According to r²SCAN+rVV10 and r²SCAN, HfP2S6 (space group Fdd2) has an electron polaron mass of 2.5 m0 and a h⁺ polaron eff. mass of 2.9 m0. According to r²SCAN, B2SeS2 (space group I41md) has an electron polaron mass of 0.57 m0. At the r²SCAN level, CsP4N7 (space group Pnma) shows an electron polaron mass of 1.4 m0 and a h⁺ polaron eff. mass of 4.1 m0. According to r²SCAN+rVV10 and r²SCAN, C4H8ClLiO2 (space group P212121) has an electron polaron mass of 3.5 m0. At the r²SCAN level, AgInS2 (space group R-3m) shows an electron polaron mass of 0.47 m0 and a h⁺ polaron eff. mass of 0.67 m0. At the r²SCAN level, Ba8Bi4O17 (space group P1) shows an electron polaron mass of 1.8 m0 and a h⁺ polaron eff. mass of 2.4 m0. At the r²SCAN level, Ca8N4Se (space group F-43m) shows an electron polaron mass of 1.9 m0 and a h⁺ polaron eff. mass of 5.1 m0. At the r²SCAN level, LiSrB3S6 (space group Cc) shows an electron polaron mass of 6.4 m0. According to r²SCAN+rVV10 and r²SCAN, tetragonal BiOI (space group P4/nmm) has an electron polaron mass of 0.54 m0 and a h⁺ polaron eff. mass of 1.6 m0. According to r²SCAN, Er2Ti2O7 pyrochlore has an electron polaron mass of 2.6 m0. At the r²SCAN level, YPS4 (space group I41/acd) shows an electron polaron mass of 3.2 m0. According to r²SCAN+rVV10 and r²SCAN, BaTeS3 (space group Pnma) has an electron polaron mass of 2.0 m0 and a h⁺ polaron eff. mass of 2.3 m0. At the r²SCAN level, Li2O2 (space group C2/m) shows an electron polaron mass of 3.6 m0. At the r²SCAN level, cotunnite-type SrH2 (space group Pnma) shows an electron polaron mass of 0.98 m0. According to r²SCAN+rVV10 and r²SCAN, PdSe6Br2 (space group P-1) has an electron polaron mass of 1.4 m0. At the r²SCAN level, CaSnV2O8 (space group C2/m) shows an electron polaron mass of 11 m0. According to r²SCAN+rVV10 and r²SCAN, Bi3InS6 (space group Cmc21) has an electron polaron mass of 0.87 m0. At the r²SCAN level, rhombohedral β-CuSCN shows an electron polaron mass of 2.1 m0 and a h⁺ polaron eff. mass of 1.0 m0. According to r²SCAN+U, SrNiTeO6 (space group P312) has an electron polaron mass of 5.7 m0 and a h⁺ polaron eff. mass of 20 m0. According to r²SCAN, Y3O2F5 (space group Pnma) has an electron polaron mass of 1.7 m0. According to r²SCAN, Ca3WO6 (space group P21/c) has an electron polaron mass of 2.9 m0. At the r²SCAN+rVV10 and r²SCAN level, CsCd4As3 (space group P4/mmm) shows an electron polaron mass of 0.085 m0 and a h⁺ polaron eff. mass of 0.36 m0. At the r²SCAN+rVV10 and r²SCAN level, K2Sn2S5 (space group C2/c) shows an electron polaron mass of 0.74 m0. At the r²SCAN level, Sr2Pb (space group Pnma) shows an electron polaron mass of 0.073 m0 and a h⁺ polaron eff. mass of 0.19 m0. At the r²SCAN+rVV10 and r²SCAN level, La3AsS6 (space group Cmc21) shows an electron polaron mass of 2.6 m0. According to r²SCAN+rVV10 and r²SCAN, NbO2I (space group Pnma) has an electron polaron mass of 1.1 m0, a hole Fröhlich coupling constant of 1.44, a hole polaron binding energy of 78 meV and a h⁺ polaron eff. mass of 1.4 m0. At the r²SCAN level, BaY2Si2O7F2 (space group P-1) shows an electron polaron mass of 2.4 m0. At the r²SCAN level, Nd2O2Te (space group I4/mmm) shows an electron polaron mass of 11 m0. At the r²SCAN+rVV10 and r²SCAN level, GaAlSb2 (space group I-42d) shows an electron polaron mass of 0.16 m0 and a h⁺ polaron eff. mass of 0.33 m0.